Calculated properties

vdW-DF-C09 gives CoPt₄Ni₃Si₄ (space group #6) a theoretical band gap of 0.0 eV.
DFT (PBEsol) predicts that TaCrNb₂C₄ (space group #12) has a magnetic moment of 0.2 μB/atom.
r2SCAN meta-GGA gives Lu₂GeO₂ (space group #139) a formation energy of -2.6 eV/atom.
optB88-vdW gives Ge4SiC5 (space group R3m) a density of states within about 0.2 eV of the Fermi level of 0.155 states/eV per atom.
DFT (PBEsol) predicts that CuCo₅ (space group #65) has a density of states within about 0.2 eV of the Fermi level of 1.041 states/eV per atom and a spin polarisation near the Fermi level of -69.53 %.
PET-OMat-S (machine-learned potential) gives Ni₄RhAl₅ (space group #123) a lowest optical phonon at the zone centre (negative if imaginary) of 86.95 cm⁻¹.
r²SCAN+D4 predicts that Al₄PAs₃ (space group #38) has a hole mass (harmonic mean over directions) of 0.289 m_e.
r2SCAN meta-GGA predicts that Pd₈InSn₂ (space group #12) has a formation energy of -0.5 eV/atom.